Zn3Mg4 (space group P63/m), (0001) surface, d_slab = 4.6 Å by DFT-HSE06 -> calculated energy gap 0.0 eV
CaRbCl3 (space group R3c), (11-20) surface, d_slab = 15.1 Å by PBEsol+D3 -> ionization potential 6.8 eV
BeK2GeTe4 (space group I-4), Vac_Ge^0, 32-atom host supercell by DFT-HSE06 -> calculated largest spacing between adjacent energy levels near the Fermi level 1.578 eV, calculated HOMO-LUMO gap 1.578 eV
Ca9Sn3O2 (space group P-3m1), In substituting for Sn (site 2 of 2), 1 in 6 by DFT-r2SCAN -> length of lattice vector a 6.911 angstrom, cell length c 8.481 angstrom, average distance from the dopant site to its 12 nearest neighbors 3.465 angstrom, relative variation of the volume per atom 0.588 %
Sn2Cu2AgNi3 (space group P-4m2) by optB88-vdW -> DOS within ~0.4 eV of EF 0.513 states/eV per atom
PuSb (space group Fm-3m), (001) surface, d_slab = 12.3 Å by DFT-PBEsol -> DOS within ~0.2 eV of EF 4.763 states/eV per atom, spin polarization ratio near the Fermi energy 97.52 %, largest local magnetic moment (spin contribution) 5.088 μ_B
Hf2PdCu2 (space group P4/mbm) by vdW-DF3-opt2 -> DOS within ~0.2 eV of EF 0.776 states/eV per atom
Ga3AlNP3 (space group Pmm2), In substituting for Al, 1 in 4 by DFT-r2SCAN -> calculated largest spacing between adjacent energy levels near the Fermi level 1.042 eV, calculated HOMO-LUMO gap 1.042 eV